Computed values

According to HSE, the (Vac_N–Al_Si) defect complex in β-Si3N4 (charge +1, spin 1/2, on the N site with 3 Si at a mean 1.73 Å, about Cs symmetry, nucleus: N with 3 Si at 1.69 to 1.76 Å, 1.69 Å from the atom with the most spin, mean of 2 alike, the lower in isotropic coupling's size of 2 such) (remark: this charge is never the stable one) has a ¹⁴N A-tensor eigenvalue of smallest magnitude of 3.98 MHz, a principal component of A(¹⁴N) with the second-largest magnitude of 4.04 MHz, a principal ¹⁴N hyperfine coupling constant of largest magnitude of 8.37 MHz and a core contribution to A_iso(¹⁴N) of -1.23 MHz.
According to HSE, the Vac_B defect in h-BN [P63/mmc, no. 194] (at the measured lattice, charge -2, spin 1/2, about Cs symmetry, nucleus: N with 3 B at 1.43 to 1.61 Å, part of the defect, 2.97 Å from the atom with the most spin) has a ¹⁴N A-tensor eigenvalue of smallest magnitude of -0.72 MHz, a principal component of A(¹⁴N) with the second-largest magnitude of -0.92 MHz, a principal ¹⁴N hyperfine coupling constant of largest magnitude of -1.19 MHz and a core contribution to A_iso(¹⁴N) of -0.01 MHz.
According to HSE, the (N_i–B_Ga) defect complex in GaN (charge +2, spin 1/2, about Cs symmetry, nucleus: N with 1 B at 1.47 Å and 3 Ga at 1.98 to 2.12 Å, 2.41 Å from the atom with the most spin) has a ¹⁴N A-tensor eigenvalue of smallest magnitude of 4.96 MHz, a principal component of A(¹⁴N) with the second-largest magnitude of 5.02 MHz, a principal ¹⁴N hyperfine coupling constant of largest magnitude of 9.27 MHz and a core contribution to A_iso(¹⁴N) of -1.22 MHz.